Q: What does r2SCAN give for Ge$_2$OF$_2$ (C2/m) (remark: doubtful: it includes the strain energy of another functional's geometry)?
A: The ΔE$_f$ is -1.83 eV/atom.

Q: What does optB88-vdW give for Fe$_3$VN (Pm-3m) (remark: doubtful: it includes the strain energy of another functional's geometry)?
A: The ΔE$_f$ is -0.21 eV/atom.

Q: What does MACE-MPA-0 (machine-learned potential) give for ZnMgS$_2$ (Cm)?
A: The ΔE$_f$ is -1.12 eV/atom.

Q: What does SevenNet-l3i5+D3(BJ) (machine-learned potential) give for zirconium tetrabromide (ZrBr$_4$) (P2/c)?
A: The ΔE$_f$ is -1.61 eV/atom.
As measured, ZrBr4 (Pa-3) has a formation enthalpy of -760.7 kJ/mol (single crystal, 298.15 K, solution calorimetry).

Q: What does PET-OMat-S (machine-learned potential) give for VNbCrN$_3$ (P-62c)?
A: The ΔE$_f$ is -0.84 eV/atom.

Task: estimate the PBEsol result for Sb3Ga2P5 (R3m).
Answer: ΔE$_f$ 0.07 eV/atom

Q: What does PBE give for FeCoNi (I4mm)?
A: The ΔE$_f$ is 0.00 eV/atom.

Task: estimate the SevenNet-l3i5 (machine-learned potential) result for Mg5ZnO6 (R3).
Answer: ΔE$_f$ -2.43 eV/atom

Q: What does SCAN give for TiRuS$_4$ (Cmmm) (remark: doubtful: it includes the strain energy of another functional's geometry)?
A: The ΔE$_f$ is -0.81 eV/atom.

Task: estimate the PBE+U result for Mn$_9$Cr$_3$Gd$_2$As$_7$ (P-6).
Answer: ΔE$_f$ -0.32 eV/atom

Task: estimate the optB88-vdW result for Si$_2$SeCTe$_5$ (P3m1).
Answer: ΔE$_f$ 0.54 eV/atom

Q: What does PET-MAD-S 1.6 (machine-learned potential) give for SnPbCsF$_5$ (Fmmm)?
A: The ΔE$_f$ is -2.57 eV/atom.

Q: What does PBEsol give for Th2Si (I4/mcm)?
A: The ΔE$_f$ is -0.55 eV/atom.

Task: estimate the PET-OMat-S (machine-learned potential) result for GaBi$_3$Br$_3$ (Pm-3m).
Answer: ΔE$_f$ -0.22 eV/atom

Q: What does PBE give for EuPbTe2 (R-3m)?
A: The ΔE$_f$ is -1.03 eV/atom.

Task: estimate the PBEsol result for Pd$_6$FeMn (Fm-3m).
Answer: ΔE$_f$ -0.14 eV/atom